The reaction Ga(C2H5)2* + F* → Ga vacancy + GaF(C2H5)2(g) at a top Ga atom (originally bonded to 5 F) on amorphous GaF3 (1.39 nm² cell) was studied in HSE06-D3(BJ)//r2SCAN+rVV10 (remark: not checked against measurements; a state may be metastable; one site of one small amorphous model), where its ΔE$_{des}$ of the etch product equals 2.30 eV.
Within r2SCAN+rVV10, polar orthorhombic (Pca21) Hf0.25Zr0.75O2 with La on 6.25% of the cation sites and compensating vacancies on 1.56% of the O sites (stress-free, one quasi-random Zr23Hf7La2O63 cell) (remark: not checked against measurements) is found to have a B$_{VRH}$ of 199 GPa and a shear modulus (Voigt–Reuss–Hill average) of 99 GPa.